DFT results

Compound; Space group; System; Method; Remark; Result
orthorhombic ZrO2 (zirconium dioxide); Pca2_1, #29; Cl at an interstitial site (Cl_i), dopant-favourable growth limit, μ_Cl − μ_Cl(elemental) = -1.2 eV; r²SCAN with HSE06 band edges; "a lower state may be missing; not checked against measurements"; "formation energy with Fermi level at valence band top (charge -3) 17.56 eV; formation energy with Fermi level at valence band top (charge -4) 22.82 eV"
InAl3As4; P-43m; Ir on In's site, an ordered alloy, with the pure elements as reservoirs; HSE06 hybrid DFT; "a hybrid suits this metal reservoir poorly; not checked against measurements"; formation energy with Fermi level at valence band top (charge -3) 7.74 eV
cubic STO; -; Gd-for-Sr substitution (GdSr), best-case growth conditions for incorporation, μ_Gd = -2.57 eV and μ_Sr = -2.26 eV with the elemental standard states as zero; r²SCAN with HSE06 band edges; "the guest's 4f shell is frozen; not checked against measurements"; "formation energy with Fermi level at valence band top (charge +1) -3.36 eV; formation energy with Fermi level in mid gap -1.69 eV"
orthorhombic ordered Mg0.5Zn0.5O; Pmc2_1, #26; N-for-O substitution (NO), ordered alloy, Wyckoff position 2a, neighbors: 2 Mg + 2 Zn, mean distance 1.98 Å, optimal growth conditions for incorporation on this site, element-referenced chemical potentials N: -1.03 eV, O: -3.28 eV; r²SCAN with HSE06 band edges; "the host itself is unstable; the chemical potentials are unsure; the defect may not keep this charge in a larger cell; an unsure finite-size correction; not checked against measurements"; formation energy with Fermi level at valence band top (charge +4) 1.07 eV
Mg3CdTe4; P-43m; Li on Mg's site, an ordered alloy, in the growth that favours it most, with chemical potentials relative to the elements of -1.72 eV for Li and -1.96 eV for Mg; r²SCAN+rVV10 with HSE06 band edges; not checked against measurements; "formation energy with Fermi level at valence band top (charge +1) 1.01 eV; formation energy with Fermi level at valence band top (charge -1) 1.65 eV; formation energy with Fermi level in mid gap 0.28 eV"
monoclinic B4C (boron carbide); Cm, #8; Au at an interstitial site (Au_i), dopant-favourable growth limit, μ_Au − μ_Au(elemental) = 0 eV; r²SCAN with HSE06 band edges; "a lower state may be missing; not checked against measurements"; "formation energy with Fermi level at valence band top (charge +1) 6.79 eV; formation energy with Fermi level at valence band top (charge 0) 9.63 eV; formation energy with Fermi level at valence band top (charge -2) 14.45 eV; formation energy with Fermi level at valence band top (charge -3) 17.10 eV; formation energy with Fermi level in mid gap 8.69 eV"
cubic ordered Mg0.125Zn0.875Se; F-43m, #216; Al at an interstitial site (Al_i), alloy with ordered site occupancies, growth conditions best suited to forming the defect, μ_Al − μ_Al(elemental) = -0.07 eV; r²SCAN with HSE06 band edges; "a lower state may be missing; not checked against measurements"; formation energy with Fermi level at valence band top (charge +2) -0.27 eV
Si (silicon); -; substitutional Zn (ZnSi), best-case growth conditions for incorporation, μ_Zn = 0 eV and μ_Si = 0 eV with the elemental standard states as zero; r²SCAN with HSE06 band edges; not checked against measurements; "formation energy with Fermi level at valence band top (charge -1) 2.66 eV; formation energy with Fermi level at valence band top (charge -2) 3.31 eV; formation energy with Fermi level in mid gap 2.09 eV"
tetragonal ordered Ga0.5Al0.5Sb; P-4m2, #115; Ti-for-Ga substitution (TiGa), ordered alloy, at the chemical-potential limit that minimizes the defect formation energy, μ_Ti = -1.04 eV and μ_Ga = -0.25 eV referenced to the elements; r²SCAN+rVV10 with HSE06 band edges; not checked against measurements; "formation energy with Fermi level at valence band top (charge +1) 1.39 eV; formation energy with Fermi level at valence band top (charge 0) 1.68 eV; formation energy with Fermi level at valence band top (charge -1) 2.53 eV; formation energy with Fermi level in mid gap 1.68 eV"
inverse spinel zinc orthostannate; P4_122, #91; Ar at an interstitial site (Ar_i), dopant-favourable growth limit, μ_Ar − μ_Ar(elemental) = 0 eV; r²SCAN with HSE06 band edges; "a lower state may be missing; the guest may have taken a host atom's site; not checked against measurements"; formation energy with Fermi level at valence band top (charge +2) 2.65 eV
ordered Hf0.5Zr0.5O2; Cmmm, #65; Ce-for-Zr substitution (CeZr), best-case growth conditions for incorporation, μ_Ce = -8.97 eV and μ_Zr = -9.04 eV with the elemental standard states as zero; r²SCAN with HSE06 band edges; "the host itself is unstable; the chemical potentials are unsure; not checked against measurements"; "formation energy with Fermi level at valence band top (charge 0) 0.81 eV; formation energy with Fermi level at valence band top (charge -1) 4.40 eV; formation energy with Fermi level in mid gap 0.81 eV"
2H-tungsten disulfide; P6_3/mmc, #194; C-for-W substitution (CW), best-case growth conditions for incorporation, μ_C = 0 eV and μ_W = -2.74 eV with the elemental standard states as zero; r²SCAN+rVV10 with HSE06 band edges; "the defect may not keep this charge in a larger cell; an unsure finite-size correction; not checked against measurements"; formation energy with Fermi level at valence band top (charge -4) 11.00 eV